formula	symmetry	case	method	remark	energy of substitution [eV]
hafnium germanide (Hf2Ge)	I4/mcm	substitutional Nb on the Hf site, substituted fraction x = 1/16	SOGGA	doubtful: it includes the strain energy of another functional's geometry	0.32
Ti3AlC2	P63/mmc	P substituting for C, 1 in 16	r2SCAN	-	1.24
mitrofanovite Pt3Te4	-	substitutional Ir on the Pt site (next to 3 Pt and 3 Te), substituted fraction x = 1/12	optB88-vdW	doubtful: it includes the strain energy of another functional's geometry	0.97
tantalum molybdenum nitride (TaMoN)	P4/nmm	substitutional Zr on the Mo site, substituted fraction x = 1/8	PBEsol	-	0.70
Ru2Al3 intermetallic	I4/mmm	substitutional vanadium on the Ru site, substituted fraction x = 1/10	r²SCAN-L	doubtful: it includes the strain energy of another functional's geometry	1.13
wurtzite AlN	P63mc	Se substituting for N, 1 in 24	r2SCAN	doubtful	6.57
Co2NiAg intermetallic	I4/mmm	substitutional Au on the Co site, substituted fraction x = 1/18	TM	doubtful: it includes the strain energy of another functional's geometry	0.02
BaTaRuAs2	I-4m2	Si substituting for As, 1 in 10	PET-OMat-S (machine-learned potential)	-	0.76